With RPBE//rev-vdW-DF2, we obtain for CH3C(CH3)OH adsorbed on Rh(111) (remark: the same calculation in rev-vdW-DF2 missed its lab check) a ΔE_form with CH4, H2O and H2 gases as the energy reference of 3.34 eV.

With rev-vdW-DF2, we obtain for RuH adsorbed on Al-terminated RuAl(100) (remark: this method missed its lab check) a ΔE_form with Ru(s) and H2(g) as reference states of 1.10 eV.